compound, symmetry, method, remark, formation energy [eV/atom]
Pb2SnNb3O9, P-3m1, r²SCAN+rVV10, -, -2.18
HfGeSi2Se8, P3m1, MACE-MPA-0 (machine-learned potential), -, -0.13
Hg3InGa2C3, P-62m, PBEsol, -, 0.73
Ga2SeTe2, R-3m, PBE+D3(BJ), -, -0.23
Rb2YTe2F, Cmmm, PBEsol, -, -1.58
Al2NP, R3m, revPBE, -, -0.61
NbWCN, P3m1, r2SCAN, doubtful: it includes the strain energy of another functional's geometry, -0.69
AgCuI2, R-3m, PBE, doubtful: it includes the strain energy of another functional's geometry, -0.11